First-principles data

With hybrid DFT (HSE06), we obtain for the zirconium–yttrium complex (Zr$_{\mathrm{Hf}}$–Y$_{\mathrm{Hf}}$) in o-hafnium dioxide (space group Pca2$_1$, no. 29) (charge 0, spin 1/2, about C1 symmetry, nucleus: Zr with 7 O at 2.04 to 2.25 Å, part of the defect, 4.38 Å from the atom with the most spin) (remark: the electron may be partly the host's own; the sign means little, as η is near 1) a quadrupole interaction constant eQV_zz/h for zirconium-91 of -16.8 MHz and an EFG asymmetry parameter η of 0.94.
Calculations on one HF molecule on free-standing monolayer h-BN with a 13-atom hole of the three rings about one B, singly H-terminated at all 9 rim atoms (at the transition state for passing through) with r2SCAN+rVV10 yield a highest harmonic wavenumber of the guest with the sheet frozen of 3742 cm-1, a harmonic vib. freq. of the guest (2nd highest, frozen host) of 618 cm-1, a 3rd highest harmonic vibrational frequency of the guest (sheet fixed) of 277 cm-1 and a 4th highest normal-mode frequency of the guest in the harmonic, frozen-sheet approximation of 103 cm-1.
With harmonic transition-state theory on rev-vdW-DF2, we obtain for the reaction Ti(C6H6)2* → Ti(cyclo[CCHCHCHCHCH])(C6H6)* + H* on Si-terminated C54-TiSi2(111) precovered with 8.8 Cl per nm² (1.82 nm² cell) (remark: this method missed its lab check on clean surfaces' barriers; the surface itself rearranges; an adsorbed state may be short-lived; the layer has a lower arrangement that the search missed; the barrier may be far too high, as the path may not begin at the reactant's lowest pose; the layer rearranges into a higher form than its reference, and a lower one may exist; may include a further rebuilding of the surface; only an estimate, as no saddle converged; may be too fast, as any rise to the separated fragments isn't counted) a 200 °C forward rate constant, log10(k/s⁻¹) of 3.7, a 300 °C forward rate constant, log10(k/s⁻¹) of 5.2 and a 400 °C forward rate constant, log10(k/s⁻¹) of 6.4.
Calculations on the pre-reaction complex of the gas-phase protolysis HfF$_4$ + H$_2$O$_2$ → Hf(OOH)F$_3$ + HF (singlet) with PW6B95-D3(BJ)//ωB97X-D3(BJ) (remark: not checked against measurements) yield a ΔH(298 K) relative to separated reactants of -67.4 kJ/mol.
Calculations on gaseous Ga(OH)2 (name: dihydroxogallium) with binary-encounter-Bethe (BEB) theory on G0W0 levels//ωB97X-D3(BJ) (remark: not checked against measurements) yield a total electron ionization cross section at 70 eV of 7.19 Å², a total electron ionization cross section at 100 eV of 7.30 Å², a total electron ionization cross section at 200 eV of 6.33 Å², a total electron ionization cross section at 500 eV of 4.12 Å² and a total electron ionization cross section at 1000 eV of 2.64 Å².
With ωB97X-D3(BJ), we obtain for the gas-phase reaction MoOF4 + SiH(NH2)3 → MoH(OSi(NH2)3)F4 (second reactant: a molecular model of a hydride on nitride; surface modeled: silicon nitride) (remark: the new group bends back onto the metal, which a surface may not allow) a q$_{Hirshfeld}$(Mo) in the product of 0.96 e and a q$_{Hirshfeld}$(Si) in the product of 0.51 e.
Calculations on the reaction Ru(MeCp)2* → Ru(cyclo[C(CH2)CHCHCHCH])(MeCp)* + H* on Ru(0001) precovered with 7.5 O per nm² (1.59 nm² cell) with r2SCAN+rVV10//rev-vdW-DF2 (remark: the same calculation in rev-vdW-DF2 missed its lab check on clean surfaces' barriers; the barrier may be too high, as the path starts above the reactants' lowest state) yield an activation energy (E$_a$) relative to the adsorbed reactant state of 0.83 eV and a difference in gas-referenced transition-state energy between the covered and clean surfaces (covered − clean) of 0.40 eV.
Calculations on interstitial O in amorphous In-Ga-Zn oxide (In:Ga:Zn = 2:1:2) (mean over sites) with DD-PBE0 (remark: a learned potential made the glass; not checked against measurements; it may sooner change its charge at some sites; a lower hop is often missed) yield a lowest single-hop barrier (charge -2, the spare oxide ion moves on) of 0.60 eV.
With a collision-limit estimate on PBE0-D3(BJ), we obtain for the gas-phase reaction Ni(C5Me5)2 → Ni(C5Me5) + C5Me5 (remark: not checked against measurements; a ground state's spin is unsure) an upper limit of log10 k∞ (k∞ in s⁻¹) at 200 °C of -17.9, an upper limit of log10 k∞ (k∞ in s⁻¹) at 300 °C of -11.1 and an upper limit of log10 k∞ (k∞ in s⁻¹) at 400 °C of -6.3.
Calculations on N trapped at a vacancy of Ru in tetragonal ruthenium oxide (RuO$_2$) (space group P4$_2$/mnm, no. 136) with r2SCAN+rVV10 on rescaled r2SCAN geometries (remark: not checked against measurements; run without spin, though r2SCAN would give the crystal moments) yield a base-10 logarithm of the number of vacancies per host atom needed to bind half of the nitrogen atoms at 100 °C of -37.1, a base-10 logarithm of the number of vacancies per host atom needed to bind half of the nitrogen atoms at 400 °C of -20.4 and a base-10 logarithm of the number of vacancies per host atom needed to bind half of the nitrogen atoms at 800 °C of -12.7.
Calculations on the reaction Si-O + HBr → Si-Br + H-O of one molecule with one Si-O bond in borophosphosilicate glass with three B and two P to 14 Si (modelled as Si28B6P4O75) (at one 1.6 Å bond picked for a low product, with the attacked Si bonded to 4 O, and the leaving O to 1 B and 1 Si at an angle of 140° to the bond) with PBE0-D3(BJ) on r2SCAN+rVV10 geometries (remark: the glass is a bond-switching model) yield a theoretical supercell bandgap at the Γ point prior to insertion of the molecule of 7.63 eV, a theoretical zone-centre energy gap of the cell before the neighbouring molecule reacts of 7.37 eV, a theoretical E$_g$ (Γ point, TS) of 6.40 eV and a theoretical E$_g$(Γ) of the product cell of 7.66 eV.
With r2SCAN+rVV10//rev-vdW-DF2, we obtain for RuF5 adsorbed on Al-terminated RuAl(100) precovered with 5.6 CH3 per nm² (1.07 nm² cell) (remark: the same calculation in rev-vdW-DF2 missed its lab check on clean surfaces; the layer rearranges into a higher form than its reference, and a lower one may exist; it may split as it lands) a ΔΔE_ads vs. clean surface (positive = weaker binding) of 1.47 eV.
Calculations on the reaction N-H* + AlHMe2 → N-AlMe2* + H2 (first ligand exchange) on AlN(10-10), with one NH2 on each top Al and one H on each top N (0.93 nm² cell) with transition-state theory on RPBE//r2SCAN+rVV10 (remark: r2SCAN+rVV10 missed its lab check on barriers) yield a log10 r (r in s⁻¹ per free site), from the gas phase at 1 Torr and 400 °C of -1.3, a log₁₀ of the first-order rate constant for reaction from the adsorbed state, in s⁻¹, at 100 °C of 3.6, a log₁₀ of the first-order rate constant for reaction from the adsorbed state, in s⁻¹, at 200 °C of 5.5, a log₁₀ of the first-order rate constant for reaction from the adsorbed state, in s⁻¹, at 300 °C of 6.8 and a log₁₀ of the first-order rate constant for reaction from the adsorbed state, in s⁻¹, at 400 °C of 7.7.
Calculations on an O atom (bonded to 1 In and 2 Ga; 3.85 Å from the defect) at an O vacancy holding one H (charge -1; as H on metal; the missing O was bonded to 4 In; nearest metals In at 2.1 Å, In at 2.2 Å, In at 2.3 Å, In at 2.4 Å and Ga at 2.7 Å) in In-Ga-O in the amorphous phase (In:Ga at. ratio 2:1) with LAK on r2SCAN geometries (remark: such values missed their lab check; a learned potential made the glass; it may ionize in a larger cell; metals trap two of the electrons, and in HSE06 such forms are almost never as stable as charge +1) yield a ¹⁷O quadrupolar coupling constant C_Q of 4.40 MHz.
Calculations on F in place of N at the 180° domain wall on (21-30) in wurtzite GaN (an IDB* with a kink every 2½ cells, whose step moves those kinks, charge +2, one defect per 87 Å² of wall) with HSE06 on r2SCAN+rVV10 geometries (remark: not checked against measurements) yield a barrier to domain-wall motion in the defect-free reference, same wall area of 1.137 eV.
Calculations on near-interfacial oxygen vacancy in the GeO$_2$/Ge(001) system (1.9 Å into the amorphous GeO2 from interface 1, total charge 0, reaction: Ge-Ge + HF → Ge-F + H-Ge) with r2SCAN + transition-state theory with a kT/h prefactor (remark: one path at one site in one model; an end point may not be fully relaxed; not checked against measurements) yield a log10(k$_f$/s⁻¹) with zero-point energy correction at 125 °C of -7.4 and a log10(k$_f$/s⁻¹) with zero-point energy correction at 400 °C of 1.1.